Calculations on NaCaLaCl$_6$ (space group P$\bar{3}$1c) with r2SCAN+rVV10 yield a distance to the next valence band of 0.00 eV. With r²SCAN, we obtain for Y$_2$Ag$_3$BiSe$_6$ (space group C2/m) a distance to the next valence band of 0.36 eV. With r²SCAN, we obtain for La$_2$GaN$_3$ (space group C2/c) a distance to the next valence band of 0.03 eV. Calculations on ZrS$_2$ (space group R$\bar{3}$m) with r2SCAN+rVV10 yield a distance to the next valence band of 0.03 eV. With r2SCAN+rVV10, we obtain for Rb$_3$Al$_2$P$_3$ (space group P2$_1$/m) a distance to the next valence band of 0.20 eV. With r²SCAN, we obtain for RbGaH$_2$ (space group Pnma) a distance to the next valence band of 0.03 eV. Calculations on Cs$_3$PbGe$_2$Br$_9$ (space group P$\bar{3}$m1) with r2SCAN+rVV10 yield a distance to the next valence band of 2.10 eV. With r²SCAN, we obtain for Y2CS (space group P63/mmc) a distance to the next valence band of 0.00 eV. Calculations on Na$_2$In$_2$SeS$_3$ (space group C2) with r2SCAN+rVV10 yield a distance to the next valence band of 0.36 eV. With r2SCAN+rVV10, we obtain for NaLiY2Te4 (space group P2/m) a distance to the next valence band of 0.00 eV. With r2SCAN+rVV10, we obtain for RbLiHgSe$_2$ (space group I$\bar{4}$m2) a distance to the next valence band of 0.07 eV. Calculations on TlPbAlF6 (space group Imma) with r²SCAN yield a distance to the next valence band of 0.28 eV.